Calculated properties

substrate-free Hf0.5Zr0.5O2 film 6 cation layers thick, cut parallel to the (010) plane of the antipolar Pbca crystal, Miller indices referred to a 10.0 × 5.2 × 5.1 Å cell, alternating Hf and Zr planes, 2 O replaced by NH per 51 Å² cell on each surface by LDA on r2SCAN+rVV10 geometries (remark: not checked against measurements; sensitive to the arrangement of H) => absolute value of the vacuum-level discontinuity across the film 0.14 eV
substrate-free HfO2 film 5 cation layers thick, cut parallel to the (211) plane of the antipolar Pbca crystal, hkl in the 10.0 × 5.2 × 5.0 Å cell setting, 3 HF/89 Å² adsorbed on each face by PBEsol on r2SCAN+rVV10 geometries (remark: not checked against measurements; sensitive to the arrangement of H) => absolute value of the vacuum-level discontinuity across the film 0.00 eV
substrate-free GeO2 film (tetragonal rutile, P42/mnm) with (110) orientation and 4 layers of cations, 2×1 supercell, 4 HF adsorbed on each surface per 36 Å² cell by LDA on r2SCAN+rVV10 geometries (remark: not checked against measurements; some molecules are loosely bound and turn easily; sensitive to the arrangement of H) => absolute value of the vacuum-level discontinuity across the film 0.01 eV
unsupported (100) thin film of fluorite-structured CeO2 (Fm-3m) with 6 cation layers, 1 × (O → NH) per face per cell, cell area 29 Å² by r2SCAN+rVV10 (remark: not checked against measurements; sensitive to the arrangement of H) => absolute value of the vacuum-level discontinuity across the film 0.00 eV, ΔIP vs. bare film (bulk VBM reference, mean of both surfaces) -0.71 eV